{"compound": "VSiC2", "space_group": "P6_3mc", "system": "-1.5% [1-100] uniaxial strain", "method": "r2SCAN meta-GGA", "theoretical energy gap [eV]": 0.0}
{"compound": "Ba4HfZrTi2O12", "space_group": "Amm2", "system": "+2% biaxial strain in the (100) plane", "method": "DFT (PBE)", "theoretical energy gap [eV]": 2.4}